{"formula": "Tl2O", "sg": "R-3m", "case": "sheet, 2 layers", "xc": "PBE+D3(BJ)", "cleavage energy [J m⁻²]": 0.41}
{"formula": "trigonal ZrMo2O8", "sg": "P-3m1", "case": "2D slab, number of layers: 3", "xc": "vdW-DF-cx", "cleavage energy [J m⁻²]": 0.52}
{"formula": "rhombohedral InSbSe3", "sg": "R3m", "case": "2D slab, number of layers: 2", "xc": "PBEsol+D3(BJ)", "cleavage energy [J m⁻²]": 0.67}
{"formula": "monoclinic AgBP2S6", "sg": "C2", "case": "2D slab, 1L nanosheet", "xc": "rVV10", "cleavage energy [J m⁻²]": 0.29}
{"formula": "rhombohedral graphite (C)", "sg": "R-3m", "case": "sheet, 3 layers", "xc": "rev-vdW-DF2", "cleavage energy [J m⁻²]": 0.39}
{"formula": "rhombohedral BiSbSe2Te", "sg": "R3m", "case": "2D slab, 1L nanosheet", "xc": "PET-OMAD-S+D3(BJ) (machine-learned potential)", "cleavage energy [J m⁻²]": 0.70}
{"formula": "NbWS4", "sg": "Pm", "case": "sheet, 1 layer", "xc": "PBE+D3(BJ)", "cleavage energy [J m⁻²]": 0.58}
{"formula": "orthorhombic ordered W0.5Mo0.5Te2", "sg": "Pmn2_1", "case": "2D slab, number of layers: 4", "xc": "PBE+D3(BJ)", "cleavage energy [J m⁻²]": 0.59}
{"formula": "InGaSe2", "sg": "P-3m1", "case": "sheet, 1 layer", "xc": "PBE+D3(BJ)", "cleavage energy [J m⁻²]": 0.30}
{"formula": "rhombohedral BN", "case": "2D slab, number of layers: 3", "xc": "vdW-DF-C09", "cleavage energy [J m⁻²]": 0.63}
{"formula": "monoclinic Sn3Ge5S4Se4", "sg": "Pm", "case": "2D slab, 1L nanosheet", "xc": "rev-vdW-DF2", "cleavage energy [J m⁻²]": 0.50}
{"formula": "monoclinic HfZrSe2Te2", "sg": "Pm", "case": "2D slab, 1L nanosheet", "xc": "PBE+D3(BJ)", "cleavage energy [J m⁻²]": 0.47}
{"formula": "monoclinic ordered Mo0.5W0.5S2", "sg": "C2/m", "case": "2D slab, number of layers: 2", "xc": "SevenNet-0+D3(BJ) (machine-learned potential)", "cleavage energy [J m⁻²]": 0.53}
{"formula": "monoclinic HfTiS2Se2", "sg": "P2/m", "case": "2D slab, 1L nanosheet", "xc": "r²SCAN+D3(BJ)", "cleavage energy [J m⁻²]": 0.37}
{"formula": "hexagonal BAs", "sg": "P-6m2", "case": "2D slab, 1L nanosheet", "xc": "DFT-LDA", "cleavage energy [J m⁻²]": 0.16}
{"formula": "1T-SnSSe", "case": "2D slab, number of layers: 4", "xc": "PBE+D3(BJ)", "cleavage energy [J m⁻²]": 0.37}